crystal, symmetry, system, theory, remark, lowest phonon scattering resonance frequency (sharp or broad) from phase-shift analysis [THz]
wurtzite AlN, -, "Co interstitial, q = +1, 2 unpaired spins", r²SCAN + T-matrix, not checked against measurements; the defect's scattering is probably a little low; a charged defect's resonance can depend on the cell's size; leaves out scattering by the defect's spin or reorientation, 4.4
ZnInGaO4, R3m, "Al atom occupying an In lattice site, modeled as ordered, uncharged defect", r²SCAN + T-matrix, "not checked against measurements; the real, disordered material conducts heat much less well", 4.1
wurtzite ZnO, -, "Sn atom occupying a Zn lattice site, charge state +2", PBEsol (partly with r²SCAN force constants) + T-matrix, not checked against measurements; the defect's scattering is probably a little low; a charged defect's resonance can depend on the cell's size; the change in the bonds probably reaches beyond the atoms calculated, 2.1
β-Si3N4, P63/m, "S atom occupying a N lattice site, N 2c site on the threefold axis, +1 charge state", PBEsol (partly with r²SCAN force constants) + T-matrix, not checked against measurements; the defect's scattering is probably a little low; a charged defect's resonance can depend on the cell's size; this method makes the pure crystal's conductivity far too high, 4.9